crystal & symmetry & case & method & density of states within about 0.2 eV of the Fermi level [states/eV per atom] & energy relative to the unstrained cell [meV/atom] & mean in-plane stress, positive in tension [GPa] \\
\hline
ZrTi$_{3}$Si$_{3}$Ge & Pm & +1.6% biaxial strain in the (001) plane & PBE & 0.312 & 6.417 & 3.896 \\